We ran SevenNet-l3i5 (machine-learned potential) on Pb2CrO4 (space group I4/mmm) (on the lattice of Ba2CrO4) (remark: without LO-TO splitting) and found that its top zone-centre optical mode is 471 cm^-1.

When In2AsSb (space group Pmm2) is calculated with PET-OMAD-S (machine-learned potential), the bulk modulus K is 46 GPa.

Experimentally, TlInS2 (C2/c) has a band gap of 2.2 eV (indirect). We ran TPSSh on TlInS2 (thallium indium disulfide) (space group R3m) and found that its calculated band-gap energy is 1.4 eV.

We ran vdW-DF2 on Ba2ScAsS5O (space group I4mm) and found that its E_f is -1.8 eV atom⁻¹.

When Heusler ZrRu2Sn (-0.5% biaxial strain parallel to (001)) is calculated with DFT-HSE06, the volume per atom is 16 Å^3/atom.

When Mg6Ga3SiGe2 (space group C2) is calculated with DFT-r2SCAN, the longitudinal wave velocity of the polycrystalline aggregate is 5.438 km s⁻¹, the isotropic aggregate VS is 3.171 km s⁻¹ and the θD from elastic constants is 388.9 K.

We ran DFT-PBEsol on Ca2TlIO6 (space group R3) (remark: doubtful) and found that its CBM effective mass is 1.45 mₑ.

When YAuS2 (space group P2/m) is calculated with evGW0@r²SCAN, the calculated band-gap energy is 2.0 eV.

We ran G0W0+BSE on Li7TaO6 (space group R3) (+2.4% uniaxial strain parallel to [0001]) and found that its binding energy Eb of the lowest-energy direct exciton is 1.928 eV, its lowest dipole-allowed exciton energy is 5.290 eV and its n_BSE(589 nm) is 1.901.

When AgSbS (space group Pmn21) is calculated with DFT-PBEsol (remark: without LO-TO splitting), the top zone-centre optical mode is 308 cm^-1.

We ran BLYP on CsNaIn2Br4 (space group P2/m) and found that its CBM effective mass is 0.47 mₑ.

When Ba2Ag2SeTeCl2 (space group P4mm) is calculated with SCAN, the direction-averaged hole mass mh (harmonic mean) is 0.621 mₑ.

When ZrNbAlC (space group P63mc) is calculated with DFT (LDA), the E_f is -0.7 eV atom⁻¹.

When BeMg4SSe4 (space group R3m) is calculated with optB86b-vdW (remark: doubtful: it includes the strain energy of another functional's geometry), the E_f is -1.2 eV atom⁻¹.

When NiCuAl2 (space group Fm-3m) is calculated with PET-OMat-S (machine-learned potential), the E_f is -0.4 eV atom⁻¹.

When TaW3 (space group Immm) is calculated with HISS, the volume per atom is 16 Å^3/atom.

When AgGa2Al5 (space group Fmmm) is calculated with PET-MAD-S 1.6 (machine-learned potential), the Hill shear modulus is 26.49 GPa, the modulus of elasticity (Hill average) is 71.97 GPa, the Hill-averaged Poisson ratio is 0.358, the longitudinal wave velocity of the polycrystalline aggregate is 4.939 km s⁻¹, the isotropic aggregate VS is 2.321 km s⁻¹ and the θD from elastic constants is 307.8 K.

When B7NP6 (space group I-4m2) (-3.6% uniaxial strain along [001], other dimensions held) is calculated with MGGAC, the calculated min. direct gap is 0.934 eV.

Experimentally, unstrained HfO2 (monoclinic, P21/c) has a band gap of 6.0 eV (approximate). When monoclinic hafnium dioxide (space group P21/c) (strained +1.12% in shear between [001] and [010]) is calculated with BLYP, the calculated band-gap energy is 4.2 eV.

When Sr2AlFeO6 (space group Fm-3m) is calculated with BEEF-vdW (remark: not the ground state), the volume per atom is 11 Å^3/atom.

When Mg2IrAl3 (space group P63/mmc) is calculated with DFT-HSE06, the calculated band-gap energy is 0.0 eV.

We ran HSE12 on GaAl5N5P (space group P3m1) (+1% biaxial strain parallel to (0001)) and found that its D(E) averaged from about 0.4 eV below to about 0.4 eV above EF is 0.030 states/eV per atom.

We ran DFT-PBEsol on Li3ClI2 (space group Imm2) and found that its calculated band-gap energy is 4.1 eV.

When Li2Ga2S3Se (space group C2) (+4.5% shear strain between [001] and [010]) is calculated with DFT-PBEsol (remark: without LO-TO splitting), the top zone-centre optical mode is 379 cm^-1.

We ran PET-OMat-S (machine-learned potential) on BeHgZn2S4 (space group I-42m) and found that its lowest q = 0 optical phonon frequency ν_opt (minus sign if imaginary) is 62.38 cm^-1.

We ran DFT-HSE06 on LuTaC2 (space group R-3m) and found that its lowest q = 0 optical phonon frequency ν_opt (minus sign if imaginary) is 113.2 cm^-1.

We ran DFT-HSE06 on InAl2P2As (space group I-4m2) and found that its calculated band-gap energy is 2.2 eV.

We ran DFT-HSE06 on BeH2 (beryllium hydride) (space group I-42d) (-3.6% uniaxial strain parallel to [100]) and found that its calculated band-gap energy is 5.8 eV.

We ran DFT-PBEsol on BaAu2 (space group P6/mmm) (remark: doubtful) and found that its D(E) averaged from about 0.2 eV below to about 0.2 eV above EF is 0.363 states/eV per atom and its average band velocity magnitude at EF is 5.856 10⁵ m/s.

We ran DFT-PBEsol on CuHg2ScSe4 (space group I-4) and found that its C33 is 70.14 GPa, its C44 is 15.20 GPa, its Hill-averaged Poisson ratio is 0.407, its longitudinal wave velocity of the polycrystalline aggregate is 3.343 km s⁻¹, its isotropic aggregate VS is 1.325 km s⁻¹ and its θD from elastic constants is 150.9 K.

When In2AlAs2Bi (space group Cm) (using the In2AlAs2Sb cell parameters) is calculated with DFT-r2SCAN, the mean distance to the closest neighbouring atom is 2.556 Å and the average distance from the Bi site to its 4 nearest neighbors is 2.807 Å.

When La2Cr2O3Se2 (space group I4/mmm) (using the La2Cr2O3S2 cell parameters) is calculated with PBEsol+DMFT, the largest local d moment surviving at long times in the paramagnet is 3.801 μ_B and the largest unscreened (instantaneous) d-shell local moment is 3.878 μ_B.